{"formula": "bare Ru(0001)", "case": "band of the C-C stretch of CH bonded to two C and two Ru (mixed with the Ru-C stretch of C bonded to two C and four Ru; bend of CH bonded to two C and two Ru; the lower in wavenumber of 2 such; one mode per cell) at the reacting site after the step RuCp2 → C10H9Ru* + H* (RuCp2 dissociates at a C-H bond of a ring), 1.0 nm² cell", "xc": "PBEsol", "remark": "not checked against measurements; the product may have lower forms", "out-of-plane IR intensity per cell [km/mol]": 1.4}
{"formula": "amorphous Si3N4 surface with 4.3 F/nm² and 4.3 NH/nm²", "case": "etch step H(g) → H (on the site's neighbour N), with none of the surface's bonds parted (the first reaction of H• near the Si-N back bond (to *NH) of (*N)2(*NH)SiF), near the site: one N that starts bonded to H at 1.01, Si at 1.69 and Si at 1.71 Å, 1.16 nm² cell", "xc": "transition-state theory on RPBE//r2SCAN+rVV10", "remark": "r2SCAN+rVV10 missed its lab check on barriers; another bond may react more easily; its edge-sharing tetrahedra may be unusually reactive; one patch of a glass that a learned potential made; one site of one small amorphous model; semilocal DFT tends to lower or remove radicals' barriers; the surface is metastable, as it has a lower form", "base-10 logarithm of the reaction rate in s⁻¹ per unoccupied site, starting from the gaseous reactant at 1 Torr and 25 °C": -8.4, "base-10 logarithm of the reaction rate in s⁻¹ per unoccupied site, starting from the gaseous reactant at 1 Torr and 250 °C": -2.7, "base-10 logarithm of the reaction rate in s⁻¹ per unoccupied site, starting from the gaseous reactant at 1 Torr and 600 °C": 0.3}
{"formula": "gaseous GeI", "case": "name: iodogermylidyne radical", "xc": "binary-encounter-Bethe (BEB) theory on G0W0 levels//ωB97X-D3(BJ)", "remark": "not checked against measurements", "total electron-impact ionization cross section Q_ion(50 eV) [Å²]": 10.3, "total electron-impact ionization cross section Q_ion(70 eV) [Å²]": 9.81, "total electron-impact ionization cross section Q_ion(100 eV) [Å²]": 8.75, "total electron-impact ionization cross section Q_ion(200 eV) [Å²]": 6.14, "total electron-impact ionization cross section Q_ion(500 eV) [Å²]": 3.29, "total electron-impact ionization cross section Q_ion(1000 eV) [Å²]": 1.92}
{"formula": "Si–H oxidation reaction of SiH3-H with the ClO⁻ ion in aqueous solution", "case": "3 further explicit waters, etchant at 1 mol/L, multistep oxidation", "xc": "PBE0-D3(BJ)/SMD//B3LYP-D4", "remark": "this method missed its lab check", "Gibbs free energy of the reactant complex relative to the separated reactants at 25 °C [kJ mol⁻¹]": 35.6, "relative Gibbs energy of the intermediate adduct (25 °C, separated reactants taken as zero) [kJ mol⁻¹]": 50.5, "relative Gibbs free energy of transition state 2 vs. separated reactants, H–O bond forming, Si–H and O–Cl bonds breaking, at 25 °C [kJ mol⁻¹]": 75.2, "G(product complex) − G(separated reactants) at 25 °C [kJ mol⁻¹]": -372.9}
{"formula": "Si dangling bond back-bonded to two Si and one O near the HfO2/Si(001) interface", "case": "0.4 Å into the Si from interface 1, the upper (001) face of Si against HfO2, total charge 0, reaction: Si-H + HF → Si-F + H2", "xc": "HSE06", "remark": "one path at one site in one model; not checked against measurements", "barrier for the forward reaction [eV]": 0.77, "ETS − EFS [eV]": 1.77, "reaction energy ΔEr (EFS − EIS) [eV]": -1.00}
{"formula": "amorphous In-Ga-O with In:Ga = 1:5", "case": "O atom (bonded to 3 Ga; 2.78 Å from the defect) at an O vacancy (charge +2; the missing O was bonded to 3 Ga; nearest metals Ga at 1.4 Å, Ga at 2.2 Å, Ga at 2.4 Å, Ga at 3.4 Å and Ga at 3.5 Å)", "xc": "HSE06 on r2SCAN geometries", "remark": "such values missed their lab check; a learned potential made the glass; the structure isn't a minimum in HSE06; includes a lasting rearrangement of the glass", "¹⁷O NMR quadrupolar coupling parameter C_Q [MHz]": 5.91}
{"formula": "m-ZrO2", "case": "substitutional Os impurity at the Zr site, charge 0, spin 1, about C1 symmetry, nucleus: Zr with 7 O at 2.06 to 2.33 Å, 3.36 Å from the atom with the most spin", "xc": "r2SCAN on HSE06 geometries", "remark": "hardly checked against measurements for such a metal; the isotropic part is numerically unsure by about 3 MHz; the isotropic part lacks core polarization; in a test radical the isotropic part was over 25% off the all-electron value", "⁹¹Zr isotropic hyperfine coupling constant [MHz]": -8.16}
{"formula": "a single Co adatom on Mo(110) with Cr in a quarter of its top layer", "xc": "PBEsol", "remark": "functionals disagree on its spin; the added element's arrangement is assumed", "nearest-neighbor Mo distance at the saddle point of the minimum-barrier hop [Å]": 2.26, "elevation above the unadsorbed surface's outermost atom at the activated state of the easiest hop [Å]": 1.75, "Bader charge at the transition state of the lowest-barrier hop [e]": -0.30, "abs(μ_spin) on the adatom (Hirshfeld, easiest-hop saddle) [Bohr magnetons]": 1.13}
{"formula": "bare (10-10) surface of GaN", "case": "gain peak (mostly the rock of CH3 bonded to N; the highest in wavenumber of 4 such) in the infrared difference spectrum (after less before, reacting groups only, field normal to the surface, 20 cm-1 line width) of the step Hf(NMe2)4 → Hf(NMe2)3* + NMe2*, 1.0 nm² cell", "xc": "r2SCAN+rVV10", "remark": "not checked against measurements; the product may have lower forms", "infrared intensity per cell of a single line as high as the gain peak [km/mol]": 22}
{"formula": "monoclinic HfO2", "sg": "P21/c, No. 14", "case": "substitutional C impurity at the O site adjacent to a substitutional Mg impurity at the Hf site, charge +1, spin 1/2, on the O site with 3 Hf at a mean 2.08 Å, about C1 symmetry, nucleus: Hf with 6 O at 2.03 to 2.23 Å and 1 C at 2.40 Å, 2.4 Å from the atom with the most spin", "xc": "PBEsol on HSE06 geometries", "local spin population from Voronoi analysis [electrons]": 0.050}
{"formula": "interstitial H in the near-interface region of the HfO2/Ga-terminated GaAs(001) system", "case": "0.7 Å into the amorphous HfO2 from interface 2, the lower cation-terminated (001) face of GaAs against HfO2, bonded to 1 O at charge +1, bonded to 1 O at charge -1", "xc": "HSE06", "remark": "one site in one model; the H stays a proton, with its electrons on the stack's own atoms", "total spin magnetic moment (q = -1) [Bohr magnetons]": 0.00, "closest-neighbor bond length of the H atom, to O, charge state -1 [Å]": 0.972, "IAO-based partial atomic charge on H at total charge -1 [e]": 0.38}
{"formula": "cubic Y2O3", "case": "substitutional F impurity at the O site adjacent to a substitutional Zr impurity at the Y site, charge +1, spin 1/2, on the Y site with 6 O at a mean 2.28 Å, about C1 symmetry, nucleus: Zr with 5 O at 2.06 to 2.25 Å, part of the defect and with the most spin", "xc": "DD-PBE0 on HSE06 geometries", "remark": "not checked against measurements", "⁹¹Zr quadrupole coupling constant CQ [MHz]": -82.5}
{"formula": "amorphous mixed oxide of indium, gallium and zinc in the atomic proportions 1:3:2", "case": "O atom (bonded to 1 In, 1 Ga and 1 Zn; 2.52 Å from the defect) at an O vacancy with one H 2.5 Å away (charge -1; as H on metal; the missing O was bonded to 2 In, 1 Ga and 1 Zn; the metals nearest to the vacant site are In at 1.8 Å, In at 1.9 Å, Ga at 2.3 Å, Zn at 2.5 Å and Zn at 3.7 Å)", "xc": "r2SCAN", "remark": "such values missed their lab check; a learned potential made the glass; metals trap two of the electrons, and in HSE06 such forms are almost never as stable as charge +1", "¹⁷O NMR quadrupolar coupling parameter C_Q [MHz]": 5.47, "electric field gradient asymmetry parameter": 0.56}
{"formula": "monoclinic Ga2O3", "case": "substitutional F impurity at the O site adjacent to a substitutional Fe impurity at the Ga site, charge +1, spin 5/2, on the O site with 3 Ga at a mean 1.91 Å and the Ga site with 6 O at a mean 2.00 Å, about C1 symmetry, nucleus: O with 2 Ga at 1.84 to 1.96 Å and 1 Fe at 1.93 Å, 1.93 Å from the atom with the most spin", "xc": "HSE06", "¹⁷O A_iso [MHz]": -13.8, "A_dip(¹⁷O) (A∥ = A_iso + 2A_dip) [MHz]": -2.54, "¹⁷O NQCC [MHz]": 4.47, "asymmetry parameter η": 0.67, "local spin population from Voronoi analysis [electrons]": 0.149, "net s-electron spin within the atom's projector augmented-wave sphere [electrons]": 0.009}
{"formula": "bixbyite In2O3", "sg": "Ia-3, No. 206", "case": "substitutional Ga impurity at the In site adjacent to a substitutional N impurity at the O site, charge +1, on the In site with 6 O at 2.13 to 2.23 Å, atom: Ga with 1 N at 1.92 Å and 5 O at 1.96 to 2.36 Å, part of the defect", "xc": "r2SCAN ΔSCF", "remark": "such values missed their lab check, which had only other elements", "Ga 2p binding energy minus that of gallium substituting for indium in charge state 0 [eV]": 0.31, "initial-state contribution to the Ga 2p core-level shift relative to substitutional Ga on the In site in charge state 0 [eV]": 0.43, "final-state contribution to the Ga 2p core-level shift relative to Ga on the In site in charge state 0 [eV]": -0.12}
{"formula": "amorphous In-Ga-O with In:Ga = 1:1", "case": "Ga atom (bonded to 5 O; 3.51 Å from the defect) at an O vacancy with one H 3.3 Å away (charge -1; as H on metal; the missing O was bonded to 1 In and 2 Ga; the metals nearest to the vacant site are In at 1.5 Å, Ga at 1.7 Å, Ga at 2.7 Å, Ga at 3.5 Å and In at 3.7 Å)", "xc": "LAK on r2SCAN geometries", "remark": "such values missed their lab check; a learned potential made the glass; metals trap two of the electrons, and in HSE06 such forms are almost never as stable as charge +1; the sign means little, as η is near 1", "C_Q(⁷¹Ga) [MHz]": -13.2}
{"formula": "amorphous mixed oxide of indium, gallium and zinc in the atomic proportions 5:1:3", "case": "nearest metal to an H on metal at an O vacancy holding one H (charge +1)", "xc": "LAK ΔSCF on r2SCAN geometries", "remark": "not checked against measurements; a learned potential made the glass; without the cell's charged background, about 0.2 eV higher per unit of positive charge; some sites include a lasting rearrangement of the glass", "site-averaged Zn 2p CLS (6 Zn sites, site BE minus mean Zn BE in the defect-free film) [eV]": 0.55, "lower end of the range of Zn 2p binding-energy shifts ΔEb at 6 Zn sites (zero at the Zn mean of the film without defects) [eV]": 0.36, "Zn 2p core-level binding energy shift relative to the Zn average in the defect-free film (maximum over 6 sites where the atom is Zn) [eV]": 0.88}
{"formula": "amorphous In-Zn-O with In:Zn = 1:2", "case": "O atom (bonded to 2 In and 2 Zn; 3.77 Å from the defect) at an O vacancy (charge +2; the missing O was bonded to 5 Zn; nearest metals Zn at 2.0 Å, Zn at 2.1 Å, Zn at 2.1 Å, Zn at 2.5 Å and Zn at 2.5 Å)", "xc": "HSE06 on r2SCAN geometries", "remark": "such values missed their lab check; a learned potential made the glass; includes a lasting rearrangement of the glass", "¹⁷O NMR quadrupolar coupling parameter C_Q [MHz]": -2.90}
{"formula": "α-cristobalite SiO2(101) with 4.9 NH2 per nm²", "case": "band of the Hf-N stretch of N bonded to two C and Hf (mixed with the rock of CH3 bonded to C; rock of CH3 bonded to N; the higher in wavenumber of 2 such; 2 modes per cell) at the reacting site after the step N-H* + Hf(NEtMe)4 → N-Hf(NEtMe)3* + HNEtMe, 1.6 nm² cell", "xc": "PBEsol", "remark": "not checked against measurements; one of several forms of this termination; the product may have lower forms", "out-of-plane IR intensity per cell [km/mol]": 6.3}
{"formula": "hydroxylated anatase TiO2 (001) facet with 4.7 singly coordinated OH groups per nm²", "case": "O atom (in C6H15O3Ti; bonded to C and Ti; one of 2 alike) of the adsorbed product of the step O-H* + Ti(OEt)4 → O-Ti(OEt)3* + EtOH, coverage 0.78 per nm²", "xc": "r2SCAN on r2SCAN+rVV10 geometries", "remark": "the real surface's full reconstruction is left out; the product may have lower forms", "net Bader charge of the oxygen atom in the ground state [e]": -1.11, "q_Bader(O) with the core hole (hole charge included) [e]": -0.68, "Bader electron gain ΔN of the adsorbate in response to core ionization (overestimates the transferred charge)": 0.26, "difference between the highest and lowest initial-state O 1s shifts of like atoms [eV]": 0.18}
{"formula": "rhombohedral LaAlO3", "sg": "R-3c", "case": "Hf on Al's site next to Si on Al's site, charge +2, C1 symmetry, atom: the defect's Si, with 6 O as neighbours", "xc": "HSE06 at r2SCAN's lattice", "Einstein frequency along the stiffest axis (all other atoms fixed) [1/cm]": 532}
{"formula": "aqueous cleavage of the Ga-O bond of Ga(OH)2(H2O)-OSn(OH)3 (a cluster model of an oxide of In, Ga, Zn or Sn, such as IGZO or ITO) by oxalic acid", "case": "3 further explicit waters, etchant at 1 mol/L, a path on which the metal first binds the new group", "xc": "ωB97M-V/C-PCM//B3LYP-D4", "remark": "this method missed its lab check; the change with temperature is unreliable; the metal has fewer neighbors than in many solids, so may react far more easily than its film; the metal may hold too few waters; ωB97M-V's barriers on metals are below measured ones; forms with a further bridge, which can be much lower, were left out", "log10 of the Eyring rate constant per bond (s⁻¹) at 80 °C and 1 M etchant": 5.0}
{"formula": "a Ga dangling bond (backed by two As and one O) near the interface of Al2O3 on cation-terminated In0.5Ga0.5As(001)", "case": "0.5 Å into the In0.5Ga0.5As from interface 1, the upper cation-terminated (001) face of In0.5Ga0.5As against Al2O3, total charge 0, reaction: among the atoms of Ga• + HCl, a step that breaks As-In, In-O, O-Al and Cl-H and forms In-O, In-Cl, Ga-H and Al-O", "xc": "HISS", "remark": "one path at one site in one model; a more direct path may be much lower; not checked against measurements", "ETS − EFS [eV]": 1.06}
{"formula": "GaF3(01-12) at its fivefold site", "case": "reaction Ga(OiPr)3* → Ga vacancy + Ga(OiPr)3(g) at a top Ga atom (originally bonded to 5 F), 2.01 nm² cell", "xc": "r2SCAN+rVV10", "remark": "not checked against measurements; a state is an ion pair, not a neutral adsorbed molecule; a state may be metastable", "energy to desorb the etch product [eV]": 4.92}
{"formula": "[Ca(C2H4O7P2)(H2O)5]²⁻ in aqueous solution", "case": "pentagonal bipyramidal, singlet, ligand bound by 2 phosphoryl O, protonated at alcohol O; ligand, in any protonation state: 1-hydroxyethane-1,1-diphosphonate", "xc": "ωB97M-V/SMD//B3LYP-D4 with 12 explicit outer waters", "total intrinsic atomic orbital (IAO) charge on the outer waters [e]": -0.68}
{"formula": "TiN(001)/a-HfO2/TiN(001) stack", "case": "O atom (bonded to 3 Hf at 1.99 to 2.19 Å; 2.2 Å from the defect's centre; 3.6 Å into the amorphous HfO2 from the electrode's outer plane) at interstitial F (1.7 Å into the amorphous HfO2 from the electrode's outer plane) in a stack", "xc": "r2SCAN ΔSCF", "remark": "atoms' shifts narrowly missed their lab check; one small model of the interface; the stack has a lower, rebuilt form; includes a wider rearrangement of the stack; atoms move off their sites", "defect-induced shift in the O 1s binding energy of the same atom [eV]": -0.19}
{"formula": "bare Rh(111) slab", "case": "Al atom (bonded to 3 N, and to 3 Rh of the surface) of intact adsorbed Al(NMe2)3, coverage 1.01 per nm²", "xc": "r2SCAN ΔSCF on r2SCAN+rVV10 geometries", "remark": "its lab check passed, but had no case like this; its calibration, in a metal, may not carry over", "Al 2p3/2 BE (vs. EF, one-point calibration to experiment) [eV]": 73.39}
{"formula": "antipolar Pbca phase of HfO2 with Sc and Mo substituted on 6.25% and 3.12% of the cation sites, respectively", "case": "stress-free, one quasi-random Hf29Sc2MoO64 cell", "xc": "HSE06 on r2SCAN+rVV10 geometries", "remark": "not checked against measurements", "E_HOMO − E_HOMO(polar Pca2_1 phase), anion-aligned [eV]": -0.13, "E_CBM − E_CBM(polar Pca21 phase), aligned at the anions [eV]": -0.08}
{"formula": "amorphous Ga-Zn-O with Ga:Zn = 1:1", "case": "O atom (bonded to 4 Zn; 3.07 Å from the defect) at an O vacancy holding one H (charge -1; as H on metal; the missing O was bonded to 2 Ga and 1 Zn; nearest metals Ga at 1.9 Å, Zn at 2.1 Å, Ga at 2.6 Å, Zn at 3.0 Å and Zn at 3.1 Å)", "xc": "HSE06 on r2SCAN geometries", "remark": "such values missed their lab check; a learned potential made the glass; metals trap two of the electrons", "¹⁷O NMR quadrupolar coupling parameter C_Q [MHz]": -2.51}
{"formula": "H-covered AlN(0001)-2×2 with N adatoms", "case": "reaction B(C2H5)3(g) + H* → B(C2H5)2* + C2H6(g) (exchange with a surface group; the molecule's C atom bonds to the surface group's H atom, and the rest of the molecule stays on the surface) at a surface N adatom, 1.00 nm² cell", "xc": "HSE06-D3(BJ)//r2SCAN+rVV10", "remark": "not checked against measurements", "ΔE_rxn (separated reactants → separated products) [eV]": -1.43, "reaction energy ΔEr before product desorption, referenced to the separated reactants [eV]": -1.84, "ΔE_des (gaseous product) [eV]": 0.40}
{"formula": "Re at the Cu(111)/TaN(0001) coincidence interface with Ta-terminated WC-type TaN", "case": "substituting on the most compressed Cu site, one solute atom per 0.66 nm², matched at 4:3 surface cells, rotated by 30°, TaN strained by -0.6% and -0.6%", "xc": "r2SCAN", "remark": "not checked against measurements; an idealized interface, with no sites tried inside the TaN", "dopant or impurity segregation energy, bulk Cu substitutional site as zero (negative if trapped) [eV]": -0.25}
{"formula": "Ge", "case": "substitutional Co dopant, at the measured lattice, charge -1, spin 1, about C3v symmetry, nucleus: Ge with 4 Ge at 2.44 to 2.46 Å, 3.98 Å from the atom with the most spin, mean of 6 alike", "xc": "DD-PBE0 on HSE06 geometries", "remark": "a mean over unlike nuclei or directions; sensitive to the k-mesh", "local spin population from Voronoi analysis [electrons]": 0.020}